Calculated properties

RPBE on r2SCAN geometries predicts that substitutional Au on the W site in amorphous WSi2 (site-averaged) (remark: not checked against measurements; a learned potential made the glass; sites were chosen for an easy hop of the host's atom) has a barrier to hop into a neighbouring W vacancy of 0.73 eV. PBEsol on r2SCAN geometries gives substitutional Pt on the W site in amorphous W39Si23N38 (site-averaged) (remark: not checked against measurements; a learned potential made the glass; sites were chosen for an easy hop of the host's atom) a barrier to hop into a neighbouring W vacancy of 1.26 eV.